When an O atom (bonded to 2 In, 2 Ga and 1 Zn; 3.41 Å from the defect) at interstitial H (charge +1; as a hydroxyl; nearest metals Ga at 2.5 Å, In at 2.5 Å, In at 2.6 Å, Ga at 2.7 Å and In at 2.8 Å) in a-In–Ga–Zn–O with cation ratio In:Ga:Zn = 4:2:3 is calculated with LAK on r²SCAN geometries (remark: such values missed their lab check; a learned potential made the glass), the ¹⁷O NMR quadrupolar coupling parameter C_Q is -2.60 MHz.
We ran r2SCAN meta-GGA on a substitutional Sc atom (ScIr) in face-centered cubic iridium (remark: the same calculation in PBEsol missed its lab check) and found that its isotropic elastic dipole (positive for lattice expansion) is 7.2 eV.
We ran r²SCAN ΔSCF on r²SCAN+rVV10 geometries on a C atom (in CH3Zn; bonded to 3 H and Zn) of reacted ZnMe2 (split into CH3Zn (on Si) and CH3 (on Si)) on clean Si(100)-p(2×2) with buckled dimers (0.85 nm⁻² coverage) (remark: its lab check passed, but had no case like this; other products may be lower) and found that its BE(C 1s) relative to E_vac of the surface prior to adsorption (single-line experimental calibration) is 288.53 eV.
When an uncharged 180° domain wall in an NbOI2-type monolayer of NbOBr2 (at +2% strain along the metal-oxygen chain axis with the other axis held, started between two pairs of chains, two walls per 4 cells) is calculated with DFT (PBEsol) (remark: not checked against measurements; the wall may be at a saddle, and functionals differ widely), the domain-wall energy per unit length (negative when stripes are favoured) is 0.63 meV/Å, the wall width (from the steepest gradient between rows) is 4.0 Å and the ratio of the peak polar displacement between domain walls to that of the monodomain layer is 1.
When an O atom (neighbours Ga at 1.86 Å (which has 4 O), Zn at 2.02 Å (4 O), In at 2.19 Å (5 O), In at 2.26 Å (6 O); 2.57 Å from the defect) at an O vacancy (charge 0; the missing O was bonded to 2 In, 1 Ga and 1 Zn; nearest metals In at 2.1 Å, Zn at 2.2 Å, In at 2.3 Å, Ga at 2.4 Å and Zn at 3.3 Å) in amorphous InGaZnO4 is calculated with LAK ΔSCF on r²SCAN geometries (remark: not checked against measurements; a learned potential made the glass), the XPS chemical shift ΔE_b of the O 1s level relative to its mean in the defect-free film is 1.00 eV.
When the P + Sb system (two neutral atoms in free space) (lowest electronic state found, relative to the separated-atom limit) is calculated with scalar-relativistic MP2 (remark: not checked against measurements; less sure, as one determinant describes the pair poorly; the basis may hold a barely bound electron too tightly), the two-body interaction energy at 0.4 Å separation is 2636.0 eV.
We ran rev-vdW-DF2 on OH on clean Ti(0001) (molecularly adsorbed at 0.84 per nm²) (remark: the same calculation in r2SCAN+rVV10 missed its lab check; the program warned about an electronic state; at best metastable, as a reacted form is lower in r2SCAN+rVV10) and found that its adsorption energy E_ads (negative = exothermic) is -5.87 eV.
We ran B3LYP-D4/C-PCM with no outer waters on aqueous [Zr(OH)(H2O)6]³⁺ (pentagonal bipyramidal, singlet) and found that its Zr–O_OH distance is 1.885 Å, its shortest Zr–O_w bond distance is 2.243 Å and its maximum Zr–O distance to coordinated water is 2.271 Å.
When the reaction cyclo[CH(SiH2)CHCHCHCH]* → (Cp)* + SiH2* on Ni/Si-terminated NiSi(010) (axes b < a < c) is calculated with RPBE//rev-vdW-DF2, the intrinsic activation energy of the surface step, from the adsorbed reactant is 0.62 eV.
We ran r²SCAN+rVV10 on the ligand transfer Cl* + HCOOH → HCOO* + HCl, which hands HCOO to a top Ni atom (originally bonded to 5 Cl) on NiCl2(10-14) (1.44 nm² cell) and found that its zero-point correction to the activation barrier from the adsorbed state is -0.13 eV, its zero-point correction to the apparent activation barrier, measured from the separated reactants is -0.07 eV, its ZPE correction to E_ads before reaction is 0.06 eV and its ZPE(separated products) − ZPE(separated reactants) is -0.11 eV.
When GaN (wurtzite), La content 4.17% of cation sites (stress-free, single Ga46La2N48 special quasirandom structure, lowest-barrier path found without constraints for polarization reversal in 48 formula units) is calculated with HSE06 on r²SCAN+rVV10 geometries, the theoretical E_gap (at the transition state) is 2.94 eV.
We ran ωB97M-V//r²SCAN+rVV10 on the etch step (*O)2SiF2 + H2O(g) → (*O)SiF2(OH) + *OH (H2O breaking the Si-O back bond; once the site has reacted with 1 HF) on amorphous SiO2 slab with an areal density of 4.1 OH per nm² (site with one Si atom initially bonded to two F (1.57, 1.58 Å) and two O (1.59, 1.61 Å), 1.45 nm² surface cell) (remark: not checked against measurements; one patch of a glass that a learned potential made; one site of one small amorphous model; the surface is metastable, as it has a lower form) and found that its adsorption energy before reaction (negative if bound) is -0.67 eV, its ΔE from the separated reactants to the product is -0.14 eV and its ΔE_rxn (separated reactants → product, most favourable site found) is -0.44 eV.
We ran ωB97X-D3(BJ) on the ligand-exchange pathway from SnCl4 + BH3 to SnHCl3 + BH2Cl in the gas phase and found that its ΔS‡ (298 K, 1 bar, singlet path, vs. separated reactants) is -136.9 J/(mol K) and its ZPVE term in the enthalpy barrier for the singlet channel with respect to infinitely separated reactants is 12.9 kJ/mol.
When the N vacancy in c-boron nitride (1E20 defects/cc, defect charge +1, free-carrier scattering off) is calculated with r²SCAN + T-matrix and Boltzmann transport (remark: this method missed its lab check on dopants that give free carriers; the defect's scattering is probably a little low; a lower structure may have been missed; this charge state may not be the stable one), the relative reduction in κ_ph (300 K) is 51 % and the increase in thermal resistivity at room temperature is 1.3 m K/kW.
When the reaction SiF2Br2(g) → SiFBr2(g) + F(g) is calculated with r²SCAN-D4//ωB97X-D3(BJ) (remark: not checked against measurements), the 0 K bond dissociation energy is 6.44 eV.
We ran HSE06 + one-dimensional multiphonon theory on Ge substituting for Zr (GeZr) in monoclinic zirconium oxide (P21/c) (μ_tot(q = +1) = 1 μB, μ_tot(q = 0) = 0 μB) (remark: the host also self-traps holes; from an extrapolated curve; such values missed their lab check badly, and real capture can be far faster) and found that its direct multiphonon hole capture cross-section at room temperature, charge state 0 is 1.4e-16 cm², its direct multiphonon hole capture cross-section at 150 K, charge state 0 is 1.5e-16 cm², its direct multiphonon hole capture cross-section at 450 K, charge state 0 is 1.3e-16 cm², its hole capture coefficient C_p at room temperature by direct multiphonon capture, initial charge state 0 is 8.9e-10 cm³/s and its activation energy of the hole capture cross section near 300 K for charge state 0 is 0.00 eV.
When the reaction AsH3(g) → AsH2* + H* (dissociative adsorption; AsH2 goes to the Si atom and H to the Ge atom) at the two atoms of one dimer (bare Si and bare Ge) on clean Si(001)-2×1 (2.36 nm² cell) is calculated with transition-state theory on rev-vdW-DF2//r²SCAN+rVV10 (remark: r2SCAN+rVV10 missed its lab check on barriers), the log₁₀ of the rate of crossing the barrier from the gas, per free site, in s⁻¹, at p = 1 Torr and T = 400 °C is 3.4, the log₁₀ of the rate of crossing the barrier from the gas, per free site, in s⁻¹, at p = 1 Torr and T = 600 °C is 3.2, the log₁₀ of the rate of crossing the barrier from the gas, per free site, in s⁻¹, at p = 1 Torr and T = 800 °C is 3.1, the log₁₀ of the rate of crossing the barrier from the gas, per free site, in s⁻¹, at p = 1 Torr and T = 1000 °C is 3.1, the log10 of the rate coefficient in s⁻¹ for crossing the barrier out of the adsorbed state at 400 °C is 7.8 and the log10 of the rate coefficient in s⁻¹ for crossing the barrier out of the adsorbed state at 600 °C is 8.9.
When a Si atom (bonded to 3 H, and to Si and Ti of the surface) of intact adsorbed Si2H6 on bare C54-TiSi2(001) (coverage 0.64 per nm²) is calculated with r²SCAN ΔSCF on r²SCAN+rVV10 geometries (remark: not checked against measurements; the thin slab distorts; the surface is metastable, as it has a lower form; partly dissociated, with a bond stretched by over 18%; at best metastable, as a reacted form is lower), the Si 2p3/2 core-electron binding energy shift (ΔCEBE) from Si attached to 3 H and another Si in an isolated Si2H6 molecule, with the adsorbate-free slab's work function added is -2.87 eV, the ΔBE_initial(Si 2p3/2) vs Si bonded to 3 H and Si in gas-phase Si2H6 (adsorbate-free surface WF added) is 0.18 eV and the core-hole screening contribution to the Si 2p3/2 XPS shift from Si coordinated to 3 H and Si in Si2H6 vapor with the pre-adsorption surface work function added is -3.05 eV.
When the reaction Sc* + TiCl4(g) → [1 Ti in Sc's place, with 1 Cl adsorbed]* + ScCl3(g) at a top Sc atom (originally bonded to 5 O) on clean Sc2O3(111), bixbyite (D5_3) structure (in-plane supercell area: 1.67 nm2) is calculated with rev-vdW-DF2//r²SCAN+rVV10 (remark: not checked against measurements), the reaction energy for the conversion step is -0.70 eV.
When polar o-Hf0.5Zr0.5O2 with 9.38% of the cations replaced by Ce (no applied stress, one SQS realization with cell contents Zr15Hf14Ce3O64) is calculated with HSE06 hybrid DFT, the orientationally averaged static dielectric constant, clamped cell is 24.7, the static relative permittivity ε_r along the long axis a at constant strain is 21.1, the static dielectric constant along b at fixed strain is 26.2 and the static dielectric tensor component ε_33 at fixed strain, with 3 along the polar axis c is 26.9.
When an interstitial H atom adjacent to a vacancy on the Si sublattice (H_i–V_Si) in 4H-carborundum (4H polytype, charge -1, spin 1, on the hexagonal site of Si, about C3v symmetry, nucleus: Si with 4 C at 1.83 to 1.91 Å, 1.83 Å from the atom with the most spin, mean of 6 alike) is calculated with PBEsol on HSE06 geometries, the spin density integrated over the atom's Voronoi cell is 0.013 electrons.
We ran ωB97M-V/SMD//B3LYP-D4 on the rupture of the Si–N linkage of Si(OH)3–NHSi(OH)3 (a molecular model of silicon nitride) on reaction with the F⁻ ion in water (associative pathway, 3 additional explicit waters, etchant concentration 1 mol/L) (remark: this method missed its lab check; ωB97M-V's Si-N barriers are far below those from measured etch rates) and found that its electronic part (gas phase) of the Gibbs activation barrier at 25 °C is -149.6 kJ/mol, its continuum solvation contribution to ΔG‡ at 25 °C is 118.1 kJ/mol, its zero-point correction to the Gibbs free energy barrier at 25 °C is 13.5 kJ/mol, its thermal enthalpy term in the activation free energy at 25 °C is -11.1 kJ/mol and its entropic component of the activation free energy (−TΔS, 25 °C) is 81.2 kJ/mol.
We ran ωB97M-V//ωB97X-D3(BJ) on gaseous GeMe3(O2CH) (name: (formato)trimethylgermane) (remark: not checked against measurements) and found that its vertical ionization energy is 10.30 eV and its ionization energy (adiabatic) is 9.12 eV.
We ran LC-ωPBE-D3(BJ)/SMD//B3LYP-D4 on the hydrolytic scission of the Si–N linkage of Si(NHSiH3)2(OH)-NHSiH3, a molecular model of silicon nitride, facilitated by F⁻ in aqueous medium (associative pathway, 3 additional explicit waters, etchant concentration 1 mol/L) (remark: this method missed its lab check; the change with temperature is unreliable; ωB97M-V's Si-N barriers are far below those from measured etch rates) and found that its log10(k_Eyring/s⁻¹) per bond at 80 °C with 1 mol/L etchant is -2.1.
We ran ωB97M-V//ωB97X-D3(BJ) on gaseous Co(tmeda) (name: (tetramethylethylenediamine)cobalt) (remark: not checked against measurements; a ground state's spin is unsure; not a one-electron transition, so may not be a spectrum's first strong band) and found that its vertical ionization energy is 4.46 eV.
We ran PBEsol on r²SCAN+rVV10 geometries on N-doped 180° (010) domain wall (N on the O site) in the polar orthorhombic Pca2_1 phase of HfO2 (with the tetragonal pattern reversed and the polar layers in register, which is locally Pbca, at +1% biaxial strain across the polar axis, charge -1, defect at (0.25, 0.75, 0.25) of the non-polar parent's cell, 3-fold O site, one defect per 53 Å² of wall, wall moving with oxygen crossing the cation plane) (remark: not checked against measurements) and found that its E_b of the pristine domain wall (same wall area) is 0.836 eV.
When Ba3Ge2N2 (P21/m) (crystal structure from r2SCAN, cell edges b, a, c in order of increasing length) is calculated with LAK + Boltzmann transport with a constant mean free path (remark: the same calculation in r2SCAN missed its lab check; without dispersion, so weakly bound layers or chains may lie too far apart; so anisotropic that a polycrystal's value can lie far from the mean; numerically unsure, as it hardly conducts in one direction), the apparent carrier conc. n_Hall at 295 K (from magnitude of avg. R_H) is 0.856 ×10²² cm⁻³.
We ran vdW-DF2 on PH3 on clean Ru(0001) (molecularly adsorbed at 0.99 per nm²) (remark: the same calculation in r2SCAN+rVV10 missed its lab check; at best metastable, as a reacted form is lower in r2SCAN+rVV10) and found that its adsorption energy E_ads (negative = exothermic) is -1.14 eV.
When the C11b MoSi2(110) / about 10 Å of melt-quenched TiN / C11b MoSi2(110) junction (arithmetic mean of 3 small samples, bottom-up order, close-packed directions of the two crystals parallel) is calculated with r²SCAN + Landauer transport (remark: this method missed its lab check on sharp joins of pure metals; a learned potential made the glass; sensitive to the cell, as the crystal has few channels), the RA product is 20.4 fΩ m².
We ran r2SCAN meta-GGA on the fluorine-on-oxygen substitutional defect in amorphous indium-gallium-zinc oxide (In:Ga:Zn molar ratio of 1:3:2) (parent site O, CN = 3: Ga 1.85 Å, In 2.09 Å, In 2.09 Å, Fermi level: CBM, references: ½F2, ½O2) (remark: a learned potential made the glass; not checked against measurements; one site in one model) and found that its energy of formation for charge state +1 is -0.70 eV.
We ran RPBE on rescaled r²SCAN geometries on a self-supporting film (orientation (11-20), thickness 0.65 nm) of dipalladium silicide (Pd2Si) (P-62m) (10 atomic layers thick, different top and bottom surfaces, top Pd-terminated and truncated 0.44 Å above the next Pd layer down, conduction along [0001] at 300 K) (remark: not checked against measurements) and found that its Sharvin conductance per unit width is 4.66 G₀/nm, its specific ballistic conductance G_b/A is 0.550 ×10¹⁵ S/m², its (G_bal/A)/(G_bal/A)_bulk is 1.16 and its σ/σ_bulk in the constant relaxation time approximation with τ = τ_bulk is 0.821.
We ran DFT (PBEsol) on Zn/Nb co-doped zinc-blende GaN (8.33% Zn and 4.17% Nb, as fractions of cation sites) (no applied stress, one SQS realization with cell contents Ga42Zn4Nb2N48) (remark: not checked against measurements) and found that its a-axis lattice constant is 4.521 Å.